Simulation summary

indium gallium zinc oxide (P2/m), P replacing O, ordered cation arrangement, O site bonded to 3 In and 1 Zn at 2.12 Å on average, net magnetization 1 μB (q = +4), 0 μB (q = +3) by HSE06 hybrid DFT (remark: it has rearranged away from the named sites; one charge is never the lowest (negative U); an unsure charge correction; one vibration describes it poorly; from an extrapolated curve; such values missed their lab check) => Huang–Rhys factor in charge state +3, starting from the geometry of charge state +4 42
gas-phase dissociative ionization e⁻ + Zr(NMe2)(OH)3 → Zr(OH)3⁺ + NMe2 + 2 e⁻ by B2GP-PLYP-D3(BJ)//ωB97X-D3(BJ) (remark: not checked against measurements) => reaction threshold energy from thermochemistry at 0 K 10.10 eV
Sr-Ti co-doped wurtzite GaN with 12.5% Sr and 12.5% Ti on the cation sites, fully relaxed Ga36Sr6Ti6N48 supercell, one special quasi-random structure by r²SCAN+rVV10 => mean in-plane Born effective charge of N (plane normal to c) -2.78 e, mean Z*_∥(N), parallel to c -2.90 e
cyclo[CH(SiCl3)CHCHCHCH]* on Si-terminated RhSi(011) (MnP structure, b < a < c) by rev-vdW-DF2 (remark: this method missed its lab check on binding energies) => ΔG_ads (harmonic approximation, 200 °C, 10 Pa) -0.21 eV, ΔG_ads (harmonic approximation, 300 °C, 10 Pa) 0.10 eV, ΔG_ads (harmonic approximation, 400 °C, 10 Pa) 0.41 eV